Simulation summary

formula  symmetry  system  theory  E_strained − E_unstrained [meV atom⁻¹]  average in-plane stress (σxx + σyy)/2 (tensile > 0) [GPa]
Ge2Bi2Te5  #160  (0001) plane strained biaxially by -1%  rev-vdW-DF2  1.517  -0.737
hexagonal ZnSe  -  (0001) plane strained biaxially by +1.5%  DFT (PBEsol)  3.711  1.873